DFT results

## the reaction Ir(cod)(Cp)* → Ir(Cp)* + cod* on Ir(211) precovered with 7.7 CO per nm², 1.82 nm² cell, cod: 1,5-cyclooctadiene
RPBE//rev-vdW-DF2 results
remark: the barrier may be too high, as the path starts above the reactants' lowest state; no saddle was found on the path
maximum energy along the proposed reaction path, relative to the gas-phase reactant: 8.45 eV

## decomposition of SiH2Br2* to SiH2Br* and Br* on the Sc/Si-terminated (010) surface of ScSi indexed with c < a < b
r2SCAN+rVV10//rev-vdW-DF2 results
remark: the same calculation in rev-vdW-DF2 missed its lab check; it probably has a faster way to split; no saddle was found on the path
maximum energy along the proposed reaction path, relative to the gas-phase reactant: -3.22 eV

## the reaction Co(CO)4* → Co(CO)3* + CO* on Al/Co-terminated CoAl(110) precovered with 4.4 CH3 per nm², 0.91 nm² cell
rev-vdW-DF2 results
remark: this method missed its lab check on clean surfaces' barriers; the layer rearranges into a higher form than its reference, and a lower one may exist; no saddle, and the path may rise further
maximum energy along the proposed reaction path, relative to the gas-phase reactant: -3.51 eV

## the reaction Ru(CO)5* → Ru(CO)4* + CO* on Al-terminated RuAl(100) precovered with 22.3 Ru per nm², 1.61 nm² cell
rev-vdW-DF2 results
remark: this method missed its lab check on clean surfaces' barriers; the program warned about an electronic state; the search may have missed a lower arrangement of the layer; no saddle was found on the path
maximum energy along the proposed reaction path, relative to the gas-phase reactant: -5.75 eV
shift in the gas-referenced energy maximum of the proposed path relative to the clean surface: -3.85 eV

## the reaction Ru(chd)(CO)3* → Ru(chd)(CO)2* + CO* on Ru(10-15) precovered with 11.8 H per nm², 1.69 nm² cell, chd: 1,3-cyclohexadiene
RPBE//rev-vdW-DF2 results
remark: no saddle, as the path falls straight to the products
maximum energy along the proposed reaction path, relative to the gas-phase reactant: 0.66 eV

## MoO2I2* → MoO2I* + I* on Mo(321) precovered with 16.2 B/nm², 1.11 nm² cell
rev-vdW-DF2 results
remark: this method missed its lab check on clean surfaces' barriers; the search may have missed a lower arrangement of the layer; no saddle was found on the path
maximum energy along the proposed reaction path, relative to the gas-phase reactant: -3.58 eV
shift in the gas-referenced energy maximum of the proposed path relative to the clean surface: 3.30 eV

## dissociation of adsorbed Co(CH2CHCH2)(CO)3 into adsorbed Co(CH2CHCH2)(CO)2 and CO on Si-terminated CoSi2(111) with 8.1 preadsorbed Cl atoms per nm², 1.49 nm² cell
RPBE//rev-vdW-DF2 results
remark: the layer rearranges into a higher form than its reference, and a lower one may exist; the barrier may be far too high, as the top wasn't joined to the reactant; any barrier to entering the layer is left out; no saddle, as the path falls straight to the products
maximum energy along the proposed reaction path, relative to the gas-phase reactant: 1.24 eV

## reaction Al(CH3CH(CH2)CH3)3* → Al(CH3CH(CH2)CH3)2* + CH3CH(CH2)CH3* on Al/Ni-terminated NiAl(110) precovered with 7.3 CO per nm², 1.64 nm² cell
r2SCAN+rVV10//rev-vdW-DF2 results
remark: the same calculation in rev-vdW-DF2 missed its lab check on clean surfaces' barriers; the barrier may be far too high, as the top wasn't joined to the reactant; any barrier to entering the layer is left out; no saddle, as the path falls straight to the products
maximum energy along the proposed reaction path, relative to the gas-phase reactant: -0.07 eV

## elementary step WF6* → WF5* + F* on the Si termination of tetragonal WSi2(112) at 4.8 nm⁻² I precoverage, 1.24 nm² cell
RPBE//rev-vdW-DF2 results
remark: the surface itself rearranges; the layer rearranges into a higher form than its reference, and a lower one may exist; the barrier may be far too high, as the top wasn't joined to the reactant; no saddle, as the path falls straight to the products
maximum energy along the proposed reaction path, relative to the gas-phase reactant: 1.74 eV

## surface reaction AlH(CH3)2_ad → Al(CH3)2_ad + H_ad on Al-terminated Al3Ti(110) in the presence of 17.9 coadsorbed Ti per nm², 1.4 nm² cell
optB88-vdW//rev-vdW-DF2 results
remark: the same calculation in rev-vdW-DF2 missed its lab check on clean surfaces' barriers; the surface itself rearranges; the program warned about an electronic state; no saddle, as the path falls straight to the products; a reactant or product has no intact minimum
maximum energy along the proposed reaction path, relative to the gas-phase reactant: -3.82 eV